Computed values

We ran DFT-r2SCAN on a (112)-oriented surface of orthorhombic PtZrLa (space group Pnma) and found that its specific surface energy is 1.25 J/m2.
We ran r²SCAN+rVV10 on a (221̄)-oriented surface of monoclinic TmSb₁₅Br₄₈ (space group Cm) and found that its specific surface energy is 0.18 J/m2.